Computed values

Task: estimate the r2SCAN meta-GGA result for Hf3Ti2Al4 (C2/m).
Answer: elastic constant C$_{46}$ 3.4 GPa

Q: What does r2SCAN meta-GGA give for YRh$_{2}$Pt$_{3}$ (Cmmm, orthorhombic)?
A: The elastic constant C$_{11}$ is 305 GPa, the elastic constant C$_{12}$ is 154 GPa, the elastic constant C$_{13}$ is 128 GPa, the elastic constant C$_{22}$ is 312 GPa, the elastic constant C$_{23}$ is 128 GPa and the elastic constant C$_{33}$ is 414 GPa.

Q: What does r²SCAN+U give for MnSnRuO$_{6}$ (P4$_{2}$nm, tetragonal)?
A: The elastic constant C$_{11}$ is 262 GPa, the elastic constant C$_{12}$ is 180 GPa, the elastic constant C$_{13}$ is 151 GPa, the elastic constant C$_{33}$ is 473 GPa, the elastic constant C$_{44}$ is 113 GPa and the elastic constant C$_{66}$ is 209 GPa.

Task: estimate the r2SCAN meta-GGA result for TiMn$_{2}$P$_{12}$ (C2/c, monoclinic).
Answer: elastic constant C$_{46}$ 13.6 GPa

Task: estimate the r²SCAN+rVV10 result for C$_{12}$H$_{20}$Cl$_{8}$N$_{2}$Ni$_{3}$O$_{2}$ (P$\bar{1}$, triclinic).
Answer: elastic constant C$_{44}$ 5.5 GPa, elastic constant C$_{55}$ 8.2 GPa, elastic constant C$_{66}$ 11.2 GPa, elastic constant C$_{14}$ 0.4 GPa, elastic constant C$_{15}$ 1.1 GPa and elastic constant C$_{16}$ -5.2 GPa

Q: What does r²SCAN+rVV10 give for Nb$_{2}$SiTe$_{4}$ (P$\bar{1}$, triclinic)?
A: The elastic constant C$_{45}$ is 1.7 GPa, the elastic constant C$_{46}$ is 1.6 GPa and the elastic constant C$_{56}$ is 15.3 GPa.

Task: estimate the r2SCAN meta-GGA result for Zr2Ta2Ru (I4/mmm).
Answer: elastic constant C$_{11}$ 253 GPa, elastic constant C$_{12}$ 108 GPa, elastic constant C$_{13}$ 123 GPa, elastic constant C$_{33}$ 248 GPa, elastic constant C$_{44}$ 61.4 GPa and elastic constant C$_{66}$ 65.7 GPa

Task: estimate the r²SCAN+rVV10 result for PtCOCl$_{2}$ (P4$_{2}$/m, tetragonal) (remark: elastically unstable).
Answer: elastic constant C$_{11}$ 28.3 GPa, elastic constant C$_{12}$ 4.1 GPa, elastic constant C$_{13}$ 5.3 GPa, elastic constant C$_{33}$ 18.2 GPa, elastic constant C$_{44}$ -2.8 GPa and elastic constant C$_{66}$ 7.2 GPa